Computed values

AgScKFrCl6 in F-43m by HSE06 → unit-cell parameter a 10.50 Å, theoretical density 3.599 g cm⁻³, average nearest-neighbour interatomic distance 2.764 Å
SnGe5 in P2_1/m, under biaxial strain of +1% in the (001) plane by r²SCAN → unit-cell parameter a 7.225 Å, b-axis length 4.163 Å, lattice constant c 10.04 Å, theoretical density 5.302 g cm⁻³, average nearest-neighbour interatomic distance 2.498 Å, shortest Sn–neighbor distance in the first coordination shell 2.611 Å